Simulation summary

## cubic Ag1 Cs1 F6 Ti1 Tl1 (No. 216)
LDA results
remark: doubtful: it includes the strain energy of another functional's geometry
energy of mixing from Tl2AgTiF6 and Cs2AgTiF6 in the Fm-3m structure: 4.639 meV/atom